Computed values

In the lab, NbCo3 (C15, Fd-3m) shows a saturation moment per atom of 0.128 μB. DFT (PBEsol) gives orthorhombic NbCo3 [Fmmm, #69] a total magnetic moment per atom of 0.49 μ_B/atom.
Measurements on unstrained ScCo2Sn (Fm-3m) find a saturation moment per atom of 0.255 μB (at 4.2 or 5 K). r2SCAN+rVV10 gives cubic ScCo2Sn [Fm-3m, #225] (+1.5% biaxial strain parallel to (001)) a total magnetic moment per atom of 0.30 μ_B/atom.
PBEsol+SOC gives Sc2ZrTiAg8 [I4/mmm] a total magnetic moment per atom of 0.09 μ_B/atom.
OFR2 gives tetragonal MnCu [P4/mmm, #123] (in the MnPd lattice) a total magnetic moment per atom of 0.00 μ_B/atom.
rVV10+SOC gives trigonal Re3S3Se2Te [P3m1, #156] a total magnetic moment per atom of 0.09 μ_B/atom.
DFT-LDA gives TiRuNiAl [F-43m] (on the lattice of TiFeNiAl) a total magnetic moment per atom of 0.00 μ_B/atom.
DFT (PBEsol) gives rhombohedral yttrium chromite [R-3c, #167] (remark: not the ground state) a total magnetic moment per atom of 0.60 μ_B/atom.
HSE06 hybrid DFT predicts that tetragonal Li2MnSnSe4 [I-4, #82] has a total magnetic moment per atom of 0.00 μ_B/atom.